Simulation summary

According to GAM, Sb6S2Te7 in C2/m has an effective mass of electrons of 0.20 m0. At the r2SCAN+SOC level, Sn3As2S6 in P-3 (remark: doubtful: it includes the strain energy of another functional's geometry) shows a formation energy per atom of -0.3 eV per atom. At the MACE-MPA-0 (machine-learned potential) level, a neutral N vacancy defect (Vac_{N}) in Mn3AuN in Pm-3m (35-atom cell, μ_i = μ_i(pure element)) (remark: not the ground state) shows an E_form of 1.8 eV. According to LDA, Al-site Sb (Sb_{Al}) in chalcopyrite copper aluminum disulfide in I-42d (substitution level 1/8) (remark: doubtful: it includes the strain energy of another functional's geometry) has a ΔE_sub of 3.6 eV. At the vdW-DF-cx level, the (11-20) surface of Hf2ZrVN4 in R3m (4.7 Å film) (remark: doubtful: it includes the strain energy of another functional's geometry) shows a surface energy σ of 3.1 J/m². At the MS2 level, ordered Mg0.5Hg0.5S in Cm (remark: doubtful: it includes the strain energy of another functional's geometry) shows a formation energy per atom of -0.8 eV per atom. At the r²SCAN level, the (100) face of ScCuSSe in C2/m (12.4 Å thick) shows a valence band maximum below the vacuum level of 4.9 eV. At the r²SCAN level, ordered In0.375Ga0.625P0.25Sb0.75 in Pmm2 shows a unit cell dimension a of 4.318 Å, a b of 4.330 Å and a c lattice constant of 24.58 Å. According to SevenNet-0 (machine-learned potential), CaPd2Sn in P63/mmc has a K_0 of 71 GPa. At the HSE06 level, Cu-site Li (Li_{Cu}) (7-fold site) in SrCu3Ge2 in P63/mmc (substitution level 1/18) shows a DOS near E_F (about ±0.4 eV) of 0.333 states/eV per atom. According to r²SCAN, As-site Sn (Sn_{As}) in ordered Ga0.875Al0.125P0.75As0.25 in Cmm2 (substitution level 1/4) has a ΔE_sub of 1.9 eV. At the PBEsol level, the (100) face of LaCoSb2 in P4/nmm (6.5 Å thick) shows a surface energy σ of 1.0 J/m². At the MS1 level, a neutral Ca antisite on the Mo site (Ca_{Mo}) (site 1 of 2) in CaMo6Te6 in P-6 (26-atom cell, μ_i = μ_i(pure element)) (remark: doubtful: it includes the strain energy of another functional's geometry) shows an E_form of 0.6 eV. According to PBEsol, MgPb4S4Se in Imm2 has a mean atomic volume of 25 Å^3/atom. According to PBEsol+D3(BJ), ordered In0.25Ga0.75As0.25P0.25Sb0.5 in I212121 (remark: doubtful: it includes the strain energy of another functional's geometry) has a formation energy per atom of -0.1 eV per atom. At the SCAN level, Si-site Ga (Ga_{Si}) in Ti2CSi MAX phase (25% Ga doping) shows a DOS near E_F (about ±0.4 eV) of 0.365 states/eV per atom.